First-principles data

crystal  symmetry  theory  atomic volume [Å^3/atom]
Na2CuHgF6  P21/c  r²SCAN  13.5
AgZnIn2  Amm2  r²SCAN  20.9
Na8VP4  Fd-3m  r²SCAN  22.7
FePd2  I4/mmm  r²SCAN  14.2
Cu4Ag  Pmmn  r²SCAN  12.7
SrPd2P4  Fddd  r²SCAN  18.9
Y3NiSn3Ge2  P-62m  r²SCAN  22.2
Mn3Cr3Ti2O16  P1  r²SCAN+U  10.6
MgRhSi  P4/nmm  r²SCAN  16.3
Co2Ni5Pd  Immm  r²SCAN  11.3
La8RuAu5  I-4  r²SCAN  28.9
TbIrGe  Pnma  r²SCAN  18.7
Cs2FeAlSe4  C2  r²SCAN+rVV10  33.0
Tl5V3Cl12  P-62m  r²SCAN+U+rVV10  26.5
UCu2P2  P-3m1  r²SCAN  16.9
HfZrPdZn  P4mm  r²SCAN  18.3